* GaAs/AlAs0.6875P0.3125 on GaAs(001): HSE06 + SOC conduction band discontinuity ΔEc (positive if higher in AlAs0.6875P0.3125) -0.0622 eV, valence band discontinuity ΔEv (positive if higher in GaAs) 0.688 eV, calculated band gap Eg of GaAs 1.30 eV, calculated band gap Eg of AlAs0.6875P0.3125 1.93 eV
* InSb/AlSb on In0.375Al0.625Sb(001): HSE06 + SOC conduction band discontinuity ΔEc (positive if higher in AlSb) 0.644 eV, valence band discontinuity ΔEv (positive if higher in InSb) 0.519 eV, calculated band gap Eg of InSb 0.117 eV, calculated band gap Eg of AlSb 1.28 eV